DFT (r2SCAN) predicts that iron cobalt germanide (Fe3Co4Ge2) [No. 164] has an electronic DOS in a window of about ±0.4 eV centered on the Fermi energy of 0.384 states/eV per atom, a spin polarization ratio near the Fermi energy of -19.32 % and a largest on-site spin moment of 3.092 μ_B. DFT (PBEsol) gives neutral interstitial Cu (Cu_i) in strontium platinum copper arsenide (SrPtCuAs2) [No. 129] (30-atom supercell) an electronic DOS in a window of about ±0.4 eV centered on the Fermi energy of 0.266 states/eV per atom. DFT (PBEsol) predicts that a Zn substitutional on Al (Zn_Al) in intermetallic TiCu3Al2 [No. 194] (1 out of 12) has an electronic DOS in a window of about ±0.4 eV centered on the Fermi energy of 0.479 states/eV per atom. DFT (PBEsol) gives Mn6Fe6Pt2CoNi [No. 107] (remark: doubtful) an electronic DOS in a window of about ±0.4 eV centered on the Fermi energy of 1.269 states/eV per atom, a spin polarization ratio near the Fermi energy of 0.36 %, a largest on-site spin moment of 1.900 μ_B and an excess enthalpy over a mechanical mixture of P4mm Mn3Fe3PtNi and P4mm Mn3Fe3PtCo of 0.019 meV atom⁻¹. HSE12s predicts that a Br substitutional on Te (Br_Te) in kotulskite (PdTe) (1 out of 24) (remark: doubtful) has an electronic DOS in a window of about ±0.4 eV centered on the Fermi energy of 0.367 states/eV per atom. DFT (r2SCAN) gives a Zn substitutional on Fe (Zn_Fe) in iron aluminum silicide (FeAl3Si2) [No. 60] (25% Zn-doped) an electronic DOS in a window of about ±0.4 eV centered on the Fermi energy of 0.272 states/eV per atom. DFT (PBEsol) predicts that a neutral O vacancy (V_O) (site 3 of 4) in hafnium tungsten titanium oxide (HfW2TiO8) [No. 35] (24-atom supercell) has an electronic DOS in a window of about ±0.4 eV centered on the Fermi energy of 0.392 states/eV per atom. DFT (PBEsol) gives titanium gallium aluminum germanide (Ti4Ga2AlGe5) [No. 5] an electronic DOS in a window of about ±0.4 eV centered on the Fermi energy of 0.454 states/eV per atom.